With PBEsol, we obtain for a (001)-oriented surface of orthorhombic In2 Pt1 Sr1 (Cmcm) (7.9 Å film) (remark: doubtful) a density of states within about 0.2 eV of the Fermi level of 0.754 states/eV per atom.

With revPBE, we obtain for a (001)-oriented surface of tetragonal Al2 Ga1 (I4/mmm) (17.6 Å film) a density of states within about 0.2 eV of the Fermi level of 0.404 states/eV per atom.

Calculations on a (110)-oriented surface of orthorhombic Mo1 Si4 Ti1 (F222) (6.1 Å film) with PBE yield a density of states within about 0.2 eV of the Fermi level of 0.610 states/eV per atom.

Calculations on a (010)-oriented surface of orthorhombic ordered Hf₀.₈Zr₀.₂N (Immm) (9.0 Å film) with PBEsol yield a density of states within about 0.2 eV of the Fermi level of 0.422 states/eV per atom.

With PBE, we obtain for a (101̄0)-oriented surface of trigonal ordered Ta₀.₅Nb₀.₅N (P3̄m1) (10.1 Å film) a density of states within about 0.2 eV of the Fermi level of 0.360 states/eV per atom.

With LDA, we obtain for orthorhombic Ni1 Pt1 Si2 (Pmc2₁) a density of states within about 0.2 eV of the Fermi level of 0.256 states/eV per atom.

With PBE+rVV10L, we obtain for a (100)-oriented surface of monoclinic Au5 Li2 (C2/m) (9.4 Å film) (remark: doubtful) a density of states within about 0.2 eV of the Fermi level of 0.266 states/eV per atom.

With RPBE, we obtain for hexagonal ordered Mg₀.₇₅Cd₀.₂₅ (P6₃/mmc) a density of states within about 0.2 eV of the Fermi level of 0.314 states/eV per atom.

With PBEsol, we obtain for a film with its surfaces parallel to the (112̄0) planes of P1 W1 (about 10 Å thick, with N for the outermost P) a density of states within about 0.2 eV of the Fermi level of 0.780 states/eV per atom.

Calculations on the (10-10) surface of Pt2Al3 (P-3m1) (7.3 Å film) with PBEsol (remark: doubtful: the k-mesh, or the interpolation on it, may be too coarse) yield a density of states within about 0.2 eV of the Fermi level of 0.274 states/eV per atom.

Calculations on a (001)-oriented surface of rocksalt NbC (13.5 Å film) with r²SCAN yield a density of states within about 0.2 eV of the Fermi level of 0.320 states/eV per atom.

Calculations on a (001)-oriented surface of orthorhombic Al1 Ni1 (Pmmn) (10.2 Å film) with r²SCAN yield a density of states within about 0.2 eV of the Fermi level of 0.550 states/eV per atom.

With PBE+D3(BJ), we obtain for NbMoSe4 (Cm) a density of states within about 0.2 eV of the Fermi level of 0.554 states/eV per atom.

With PBEsol, we obtain for a (010)-oriented surface of orthorhombic Ni1 Pt1 V1 (Imm2) (9.1 Å film) a density of states within about 0.2 eV of the Fermi level of 1.336 states/eV per atom.

With PBE, we obtain for Pt2Mo-type VNi2 (Immm) a density of states within about 0.2 eV of the Fermi level of 0.846 states/eV per atom and a mean Fermi velocity of 3.522 10⁵ m/s.

Calculations on the (010) surface of IrPt (Pmmn) (5.8 Å film) with PBE yield a density of states within about 0.2 eV of the Fermi level of 1.522 states/eV per atom.

Calculations on rhombohedral Ni3 S2 (R32) with PBEsol yield a density of states within about 0.2 eV of the Fermi level of 0.386 states/eV per atom.

Calculations on a (100)-oriented surface of orthorhombic Bi1 In1 Ni2 (Pmn2₁) (4.1 Å film) with PBE yield a density of states within about 0.2 eV of the Fermi level of 0.806 states/eV per atom.

Calculations on bct Sn (I4/mmm) with AM05 yield a density of states within about 0.2 eV of the Fermi level of 0.535 states/eV per atom and a mean Fermi velocity of 15.03 10⁵ m/s.

Calculations on a (100)-oriented surface of orthorhombic Ge1 Ni1 Pd1 Si1 (Pmn2₁) (5.1 Å film) with AM05 yield a density of states within about 0.2 eV of the Fermi level of 0.405 states/eV per atom.

With PBEsol, we obtain for orthorhombic ordered W₀.₅Mo₀.₅N (Imm2) a density of states within about 0.2 eV of the Fermi level of 0.526 states/eV per atom and a mean Fermi velocity of 5.840 10⁵ m/s.

Calculations on monoclinic Au1 In4 (C2/m) with PBEsol yield a density of states within about 0.2 eV of the Fermi level of 0.399 states/eV per atom.

With MS2, we obtain for a (112̄0)-oriented surface of rhombohedral Al1 C1 Ta2 (R3̄m) (4.6 Å film) a density of states within about 0.2 eV of the Fermi level of 0.598 states/eV per atom.

Calculations on a (001)-oriented surface of δ-TiN (8.5 Å film) with PBE yield a density of states within about 0.2 eV of the Fermi level of 0.545 states/eV per atom.